According to harmonic transition-state theory on optB88-vdW//rev-vdW-DF2, the elementary step SiH3I* → SiH3* + I* on the Si-terminated (210) surface of TiSi (cell with b < c < a) (remark: the same calculation in rev-vdW-DF2 missed its lab check on barriers; it probably has a faster way to split) has a log10 k_fwd (s⁻¹) at 200 °C of 12.4, a log10 k_fwd (s⁻¹) at 300 °C of 12.4, a log10 k_fwd (s⁻¹) at 400 °C of 12.4, a log10 kb (s⁻¹ per site, unit coverages) at 300 °C of 11.3 and a log10 of the fraction of gas-phase collisions with the surface that lead to reaction at 300 °C of 0.0.
At the harmonic transition-state theory on RPBE//rev-vdW-DF2 level, the reaction Ru(PhEt)* → Ru(cyclo[C(CHCH3)CHCHCHCHCH])* + H* on Ru(0001) (PhEt: ethylbenzene) shows a log10 k_fwd (s⁻¹) at 200 °C of 2.2, a log10 k_fwd (s⁻¹) at 300 °C of 4.0, a log10 k_fwd (s⁻¹) at 400 °C of 5.3 and a log10 kb (s⁻¹ per site, unit coverages) at 300 °C of 7.1.
At the harmonic transition-state theory on optB88-vdW//rev-vdW-DF2 level, the reaction NH2* + O* → NH* + OH* on Co(0001) (remark: the same calculation in rev-vdW-DF2 missed its lab check on barriers) shows a log10 of the forward rate constant in s⁻¹ at 200 °C, per site at unit coverages of 4.8, a log10 of the forward rate constant in s⁻¹ at 300 °C, per site at unit coverages of 6.2, a log10 of the forward rate constant in s⁻¹ at 400 °C, per site at unit coverages of 7.2 and a log10 kb (s⁻¹ per site, unit coverages) at 300 °C of 4.9.
At the harmonic transition-state theory on rev-vdW-DF2 level, the reaction Rh(acac)(cod)* + O* → Rh(CH3C(O)CHC(CH2)O)(cod)* + OH* on Rh(111) (acac: acetylacetonate, cod: 1,5-cyclooctadiene) (remark: this method missed its lab check on barriers) shows a log10 of the forward rate constant in s⁻¹ at 200 °C, per site at unit coverages of 3.1, a log10 of the forward rate constant in s⁻¹ at 300 °C, per site at unit coverages of 4.8, a log10 of the forward rate constant in s⁻¹ at 400 °C, per site at unit coverages of 6.1 and a log10 kb (s⁻¹ per site, unit coverages) at 300 °C of 4.4.
According to harmonic transition-state theory on optB88-vdW//rev-vdW-DF2, the reaction Ni(CO)* → Ni* + CO* on Ni-terminated δ-Ni2Si(100) (axes b < a < c) (remark: the same calculation in rev-vdW-DF2 missed its lab check on barriers) has a log10 k_fwd (s⁻¹) at 200 °C of 7.0, a log10 k_fwd (s⁻¹) at 300 °C of 8.0, a log10 k_fwd (s⁻¹) at 400 °C of 8.7 and a log10 kb (s⁻¹ per site, unit coverages) at 300 °C of 8.3.
According to harmonic transition-state theory on r2SCAN+rVV10//rev-vdW-DF2, the reaction SiH4* → SiH3* + H* on Mo(110) precovered with 5.3 Cl per nm² (1.12 nm² cell) (remark: the same calculation in rev-vdW-DF2 missed its lab check on clean surfaces' barriers; the layer rearranges into a higher form than its reference, and a lower one may exist; it may split as it lands) has a log10 k_fwd (s⁻¹) at 200 °C of 12.9, a log10 k_fwd (s⁻¹) at 300 °C of 13.0 and a log10 k_fwd (s⁻¹) at 400 °C of 13.0.
At the harmonic transition-state theory on optB88-vdW//rev-vdW-DF2 level, the H-transfer step from adsorbed CH3CH(CH3)OH to the Cu(111) surface, CH3CH(CH3)OH* → CH3CH(CH3)O* + H* (remark: the same calculation in rev-vdW-DF2 missed its lab check on barriers) shows a log10 k_fwd (s⁻¹) at 200 °C of 2.7, a log10 k_fwd (s⁻¹) at 300 °C of 4.5, a log10 k_fwd (s⁻¹) at 400 °C of 5.7, a log10 kb (s⁻¹ per site, unit coverages) at 300 °C of 3.4 and a log10 of the fraction of gas-phase collisions with the surface that lead to reaction at 300 °C of -6.6.
According to harmonic transition-state theory on RPBE//rev-vdW-DF2, the reaction Al(N(CH3)3)* → Al* + N(CH3)3* on Ni(111) has a log10 k_fwd (s⁻¹) at 200 °C of 3.2, a log10 k_fwd (s⁻¹) at 300 °C of 5.0, a log10 k_fwd (s⁻¹) at 400 °C of 6.2 and a log10 kb (s⁻¹ per site, unit coverages) at 300 °C of 12.1.
At the harmonic transition-state theory on r2SCAN+rVV10//rev-vdW-DF2 level, the reaction Ni(CH3N(CH3)CH2CHN(CH3)CH3)* → Ni* + CH3N(CH3)CH2CHN(CH3)CH3* on Si-terminated NiSi2(111) (remark: the same calculation in rev-vdW-DF2 missed its lab check on barriers; an earlier saddle may be higher) shows a log10 k_fwd (s⁻¹) at 200 °C of 4.0, a log10 k_fwd (s⁻¹) at 300 °C of 5.6, a log10 k_fwd (s⁻¹) at 400 °C of 6.8 and a log10 kb (s⁻¹ per site, unit coverages) at 300 °C of 6.3.
At the harmonic transition-state theory on rev-vdW-DF2 level, ZnF* + * → Zn* + F* on W(110), with * a surface site (remark: this method missed its lab check on barriers) shows a log10 k_fwd (s⁻¹) at 200 °C of 12.1, a log10 k_fwd (s⁻¹) at 300 °C of 12.2, a log10 k_fwd (s⁻¹) at 400 °C of 12.2 and a log10 kb (s⁻¹ per site, unit coverages) at 300 °C of 9.9.
At the harmonic transition-state theory on r2SCAN+rVV10//rev-vdW-DF2 level, the reaction Al(N(CH3)2)2(Cp)* → Al(N(CH3)2)2* + (Cp)* on Al-terminated Al3Ti(110) (remark: the same calculation in rev-vdW-DF2 missed its lab check on barriers; the barrier may be too low, as DFT didn't follow the whole path) shows a log10 k_fwd (s⁻¹) at 200 °C of 7.2, a log10 k_fwd (s⁻¹) at 300 °C of 8.2, a log10 k_fwd (s⁻¹) at 400 °C of 8.9, a log10 kb (s⁻¹ per site, unit coverages) at 300 °C of 4.9 and a log10 of the fraction of gas-phase collisions with the surface that lead to reaction at 300 °C of 0.0.
According to harmonic transition-state theory on optB88-vdW//rev-vdW-DF2, the reaction SiF2CH3* → CH3* + SiF2* on Si-terminated NbSi2(10-12) (remark: the same calculation in rev-vdW-DF2 missed its lab check on barriers) has a log10 k_fwd (s⁻¹) at 200 °C of 2.0, a log10 k_fwd (s⁻¹) at 300 °C of 3.7, a log10 k_fwd (s⁻¹) at 400 °C of 5.0 and a log10 kb (s⁻¹ per site, unit coverages) at 300 °C of 4.7.
At the harmonic transition-state theory on optB88-vdW//rev-vdW-DF2 level, H loss from adsorbed Mo(NH)(OH) to give MoO(NH)* and H* on β-Mo2N(001) with Mo/N termination (remark: the same calculation in rev-vdW-DF2 missed its lab check on barriers) shows a log10 k_fwd (s⁻¹) at 200 °C of 4.0, a log10 k_fwd (s⁻¹) at 300 °C of 5.5, a log10 k_fwd (s⁻¹) at 400 °C of 6.5 and a log10 kb (s⁻¹ per site, unit coverages) at 300 °C of -0.6.
According to harmonic transition-state theory on r2SCAN+rVV10//rev-vdW-DF2, CH3C(N)NC* → CH3CN* + CN* on Ir(111) (remark: the same calculation in rev-vdW-DF2 missed its lab check on barriers) has a log10 k_fwd (s⁻¹) at 200 °C of 4.1, a log10 k_fwd (s⁻¹) at 300 °C of 5.9, a log10 k_fwd (s⁻¹) at 400 °C of 7.1 and a log10 kb (s⁻¹ per site, unit coverages) at 300 °C of 7.3.
At the harmonic transition-state theory on rev-vdW-DF2 level, *COOH → *CO2 + *H on C54-TiSi2(111) (Si-terminated) (remark: this method missed its lab check on barriers) shows a log10 k_fwd (s⁻¹) at 200 °C of 6.3, a log10 k_fwd (s⁻¹) at 300 °C of 7.5, a log10 k_fwd (s⁻¹) at 400 °C of 8.4 and a log10 kb (s⁻¹ per site, unit coverages) at 300 °C of 2.4.
At the harmonic transition-state theory on rev-vdW-DF2 level, the reaction SiH3CH3* → SiH2CH3* + H* on Si-terminated PtSi(011) (axes b < a < c) (remark: this method missed its lab check on barriers) shows a log10 k_fwd (s⁻¹) at 200 °C of 8.5, a log10 k_fwd (s⁻¹) at 300 °C of 9.1, a log10 k_fwd (s⁻¹) at 400 °C of 9.5, a log10 kb (s⁻¹ per site, unit coverages) at 300 °C of -1.5 and a log10 of the fraction of gas-phase collisions with the surface that lead to reaction at 300 °C of -3.2.
According to harmonic transition-state theory on r2SCAN+rVV10//rev-vdW-DF2, hydrogen transfer from adsorbed CH3CCH to the N-terminated ε-TaN(10-11) surface to form adsorbed CH2CCH (remark: the same calculation in rev-vdW-DF2 missed its lab check on barriers) has a log10 k_fwd (s⁻¹) at 200 °C of 9.2, a log10 k_fwd (s⁻¹) at 300 °C of 9.9, a log10 k_fwd (s⁻¹) at 400 °C of 10.4, a log10 kb (s⁻¹ per site, unit coverages) at 300 °C of 1.9 and a log10 of the fraction of gas-phase collisions with the surface that lead to reaction at 300 °C of 0.0.
At the harmonic transition-state theory on rev-vdW-DF2 level, the reaction Al(N(CH3)2)3I* → Al(N(CH3)2)2I* + N(CH3)2* on Al-terminated θ-CuAl2(001) (remark: this method missed its lab check on barriers; DFT didn't follow the whole path) shows a log10 k_fwd (s⁻¹) at 200 °C of 5.8, a log10 k_fwd (s⁻¹) at 300 °C of 7.0, a log10 k_fwd (s⁻¹) at 400 °C of 7.8 and a log10 kb (s⁻¹ per site, unit coverages) at 300 °C of 4.5.
According to harmonic transition-state theory on optB88-vdW//rev-vdW-DF2, the reaction Al(CH3CH(CH3)O)I* → Al(CH3CH(CH3)O)* + I* on Al-terminated γ-TiAl(110) (remark: the same calculation in rev-vdW-DF2 missed its lab check on barriers) has a log10 k_fwd (s⁻¹) at 200 °C of 5.4, a log10 k_fwd (s⁻¹) at 300 °C of 6.7, a log10 k_fwd (s⁻¹) at 400 °C of 7.6 and a log10 kb (s⁻¹ per site, unit coverages) at 300 °C of 12.1.
At the harmonic transition-state theory on rev-vdW-DF2 level, the reaction Ti(N(CH3)2)2(NH)Cl2* → Ti(N(CH3)2)2(NH)Cl* + Cl* on N/Ti-terminated TiN(100) (remark: this method missed its lab check on barriers) shows a log10 k_fwd (s⁻¹) at 200 °C of 7.0, a log10 k_fwd (s⁻¹) at 300 °C of 8.1, a log10 k_fwd (s⁻¹) at 400 °C of 8.8 and a log10 kb (s⁻¹ per site, unit coverages) at 300 °C of 6.0.
According to harmonic transition-state theory on r2SCAN+rVV10//rev-vdW-DF2, the reaction AlCpI2* → AlI2* + (Cp)* on Al/Sc-terminated Al3Sc(111) (remark: the same calculation in rev-vdW-DF2 missed its lab check on barriers) has a log10 k_fwd (s⁻¹) at 200 °C of 10.6, a log10 k_fwd (s⁻¹) at 300 °C of 10.9, a log10 k_fwd (s⁻¹) at 400 °C of 11.2, a log10 kb (s⁻¹ per site, unit coverages) at 300 °C of 7.3 and a log10 of the fraction of gas-phase collisions with the surface that lead to reaction at 300 °C of 0.0.
At the harmonic transition-state theory on rev-vdW-DF2 level, the reaction NH3* + I* → NH2* + HI* on Si-terminated ZrSi2(021) (axes c < a < b) (remark: this method missed its lab check on barriers) shows a log10 of the forward rate constant in s⁻¹ at 200 °C, per site at unit coverages of -0.4, a log10 of the forward rate constant in s⁻¹ at 300 °C, per site at unit coverages of 1.9, a log10 of the forward rate constant in s⁻¹ at 400 °C, per site at unit coverages of 3.5 and a log10 kb (s⁻¹ per site, unit coverages) at 300 °C of 8.3.
At the harmonic transition-state theory on r2SCAN+rVV10//rev-vdW-DF2 level, the reaction SiH2Br* → SiHBr* + H* on Mo/Si-terminated tetragonal MoSi2(110) (remark: the same calculation in rev-vdW-DF2 missed its lab check on barriers; a lower path, on which other bonds change too, may exist; further bonds break past the saddle) shows a log10 k_fwd (s⁻¹) at 200 °C of 6.8, a log10 k_fwd (s⁻¹) at 300 °C of 7.8, a log10 k_fwd (s⁻¹) at 400 °C of 8.5 and a log10 kb (s⁻¹ per site, unit coverages) at 300 °C of 6.5.
According to harmonic transition-state theory on r2SCAN+rVV10//rev-vdW-DF2, (CH3)2NNH2* dissociation to CH3N(CH3)NH* + H* on the HfN(100) surface exposing both Hf and N (remark: the same calculation in rev-vdW-DF2 missed its lab check on barriers; the program warned about an electronic state; the barrier may be too low, as DFT didn't follow the whole path) has a log10 k_fwd (s⁻¹) at 200 °C of 8.0, a log10 k_fwd (s⁻¹) at 300 °C of 8.8, a log10 k_fwd (s⁻¹) at 400 °C of 9.4, a log10 kb (s⁻¹ per site, unit coverages) at 300 °C of -3.2 and a log10 of the fraction of gas-phase collisions with the surface that lead to reaction at 300 °C of 0.0.
At the harmonic transition-state theory on r2SCAN+rVV10//rev-vdW-DF2 level, the elementary step SiH4(ads) + F(ads) → SiH3(ads) + HF(ads) on CsCl-type RuSi(110) with Ru/Si termination (remark: the same calculation in rev-vdW-DF2 missed its lab check on barriers) shows a log10 of the forward rate constant in s⁻¹ at 200 °C, per site at unit coverages of -0.6, a log10 of the forward rate constant in s⁻¹ at 300 °C, per site at unit coverages of 1.8, a log10 of the forward rate constant in s⁻¹ at 400 °C, per site at unit coverages of 3.5 and a log10 kb (s⁻¹ per site, unit coverages) at 300 °C of 8.5.
According to harmonic transition-state theory on optB88-vdW//rev-vdW-DF2, TaBr3_ads → TaBr2_ads + Br_ads on aluminum-terminated Al3Ta(110) (remark: the same calculation in rev-vdW-DF2 missed its lab check on barriers) has a log10 k_fwd (s⁻¹) at 200 °C of 9.6, a log10 k_fwd (s⁻¹) at 300 °C of 10.1, a log10 k_fwd (s⁻¹) at 400 °C of 10.5 and a log10 kb (s⁻¹ per site, unit coverages) at 300 °C of 8.8.
According to harmonic transition-state theory on RPBE//rev-vdW-DF2, the reaction SiH2I2* → SiHI2* + H* on Si-terminated MnP-type RhSi(011) (axes b < a < c) (remark: it probably has a faster way to split; the saddle is mainly another motion than the bond's breaking; the reactant is unbound in this method, so this means little) has a log10 k_fwd (s⁻¹) at 200 °C of 13.0, a log10 k_fwd (s⁻¹) at 300 °C of 12.9 and a log10 k_fwd (s⁻¹) at 400 °C of 12.9.
At the harmonic transition-state theory on optB88-vdW//rev-vdW-DF2 level, CH3CHCH_ads → CH3CCH_ads + H_ads on aluminum-terminated RuAl(100) (remark: the same calculation in rev-vdW-DF2 missed its lab check on barriers) shows a log10 k_fwd (s⁻¹) at 200 °C of 1.2, a log10 k_fwd (s⁻¹) at 300 °C of 3.0 and a log10 k_fwd (s⁻¹) at 400 °C of 4.3.
At the harmonic transition-state theory on rev-vdW-DF2 level, the reaction cyclo[CH2CH2CH2CHCH]* → cyclo[CH2CH2CHCHCH]* + H* on Sc/Si-terminated ScSi(010) (axes c < a < b) (remark: this method missed its lab check on barriers; the program warned about an electronic state) shows a log10 k_fwd (s⁻¹) at 200 °C of 7.3, a log10 k_fwd (s⁻¹) at 300 °C of 8.3, a log10 k_fwd (s⁻¹) at 400 °C of 9.0, a log10 kb (s⁻¹ per site, unit coverages) at 300 °C of 4.6 and a log10 of the fraction of gas-phase collisions with the surface that lead to reaction at 300 °C of -1.4.